DFT results

Q: What does DFT (PBEsol) give for chalcopyrite magnesium silicon arsenide (+5.4% shear strain between [001] and [100]) (remark: doubtful)?
A: The static dielectric constant ε$_{0}$ is 13.

Task: estimate the DFT (PBEsol) result for Ba$_{2}$MgF$_{6}$ [I4/mmm].
Answer: static dielectric constant ε$_{0}$ 16

Task: estimate the DFT (PBEsol) result for Cs$_{2}$NaIrCl$_{6}$ [Fm-3m] (-0.8% uniaxial strain along [110]).
Answer: static dielectric constant ε$_{0}$ 7

Q: What does r2SCAN meta-GGA give for Rb$_{2}$K$_{3}$NaO$_{2}$Te [Pmm2] (remark: doubtful)?
A: The static dielectric constant ε$_{0}$ is 7.

Task: estimate the DFT (PBEsol) result for LiScPtSn [F-43m].
Answer: static dielectric constant ε$_{0}$ 24

Q: What does DFT (PBEsol) give for Cd4MgZnSe5Te [Cm] (remark: doubtful)?
A: The static dielectric constant ε$_{0}$ is 10.

Task: estimate the r2SCAN meta-GGA result for YIn$_{2}$Cu$_{3}$O$_{6}$ [C2/m].
Answer: static dielectric constant ε$_{0}$ 9

Q: What does DFT (PBEsol) give for MgCd2HgS4 [I-42m] (-1% biaxial strain in the (001) plane) (remark: doubtful)?
A: The static dielectric constant ε$_{0}$ is 11.